Crystal & Space group & Method & Remark & Heat of formation [eV/atom] \\
\hline
Zn$_{2}$As$_{2}$O$_{7}$ & C2/c & MS-PBEl & doubtful: it includes the strain energy of another functional's geometry & -1.22 \\
MgIn2Se4 & I-4 & HSE06 & - & -0.89 \\
ZnAl$_{2}$Se$_{3}$S & Cm & PET-OMat-S (machine-learned potential) & - & -0.87 \\
AlVO$_{4}$ & C2/m & PBEsol & - & -2.68 \\
Cd$_{2}$ZnTe$_{3}$ & Cmc2$_{1}$ & r2SCAN & - & -0.55 \\
CaNiCu$_{2}$ & R3m & PBEsol & - & -0.06 \\
HfZrCu & P4/nmm & PBEsol & - & -0.15 \\
YHfAu$_{2}$Ge$_{2}$ & P$\bar{3}$m1 & AM05 & - & -0.64 \\